Simulation summary

Calculations on trigonal Pd<sub>2</sub>Te<sub>3</sub>(0001) (P-3m1) (terminated by Te over Pd and Te) with r2SCAN+rVV10 yield a surface energy averaged over both terminations of 0.40 J/m^2, an energy per unit area to cleave the crystal of 49.4 meV/Å^2 and an average isotropic surface stress (positive = tensile) of 0.8 N/m.
With r2SCAN, we obtain for the (10-10) surface of La3Ga5HfO14 (P321) (ending in Ga over O, from the bulk band edges) a CBM depth below vacuum of 3.43 eV.
With r2SCAN, we obtain for a neutral P vacancy in NdRh2P2 (P4/nmm) (site 2b at 0.75 0.25 0.5, P-rich) an energy of formation of 1.20 eV.
With r2SCAN, we obtain for a complex of a C atom occupying a Si lattice site and a missing O atom (C<sub>Si</sub>–v<sub>O</sub>) in alpha-quartz silica a (-/2-) charge transition level above the VBM of 6.69 eV.